Simulation summary

the W-Mn-Pt compound W7Mn2Pt3 (#123) was studied in r²SCAN, where its ρ_calc equals 17.67 g/cc, its energy above the convex hull of competing phases equals 153 meV/atom, its E_coh equals 6.75 eV/atom and its DOS at E_F equals 0.52 per eV per atom.